We ran rev-vdW-DF2 on BScN2 (P-3m1) (remark: doubtful: the gap is so narrow that the bands may be inverted) and found that its mean electron effective mass is 0.69 electron masses. When Ca1 In2 (R-3m) is calculated with GGA-PBEsol, the formation energy is -0.25 eV per atom. When Ba3 Fe2 O9 Pb1 (P-3m1) is calculated with r²SCAN (remark: not the ground state), the volume is 13.3 Å³ per atom. We ran GGA-PBEsol on In1 Li1 Na1 S4 Sb1 (P2/m) and found that its volume is 20.3 Å³ per atom. When O11 Sr1 Ta4 (P6_322) (uniaxial [1-100] strain of -1%) is calculated with GGA-PBEsol, the hole mass (harmonic mean over directions) is 1.274 m_e, the energy relative to the unstrained cell is 0.224 meV/atom and the uniaxial stress, positive in tension is -0.588 GPa. We ran HSE06+D3(BJ) on 1T-platinum(IV) selenide (uniaxial [11-20] strain of -1%) and found that its density of states within about 0.2 eV of the Fermi level is 0.056 states/eV per atom. When As1 P2 Sr1 (P-1) (lattice fixed to that of BaAsP2) is calculated with HSE, the bulk modulus is 29 GPa. When C1 Ga2 V6 (P4/mmm) is calculated with rSCAN, the density of states within about 0.2 eV of the Fermi level is 0.668 states/eV per atom. We ran LDA on AuInSnTe4 (I-4) (remark: doubtful: it includes the strain energy of another functional's geometry) and found that its formation energy is -0.08 eV per atom. When Pt1 Rh4 Ti5 (P4/mmm) is calculated with TM, the density of states within about 0.2 eV of the Fermi level is 1.125 states/eV per atom. When As3 Nb1 Sc2 (I4/mmm) is calculated with r²SCAN, the calculated band gap is 0.00 eV. When Pd2 Si2 U1 (I4/mmm) (ε_biax = +3.6% in the (001) plane, all other strains zero) is calculated with GGA-PBEsol, the mean distance to the nearest neighbour is 2.569 Å, the shortest distance from Si to its first shell of neighbours is 2.352 Å and the longest distance from Si to its first shell of neighbours is 2.492 Å.